{"formula": "Si3GeO8", "sg": "C2", "case": "neutral Si vacancy (site 2 of 2), 48-atom cell", "xc": "PBE+D3(BJ)", "net spin moment of the cell [μB]": 4, "largest spin moment on one atom [μB]": 0.906}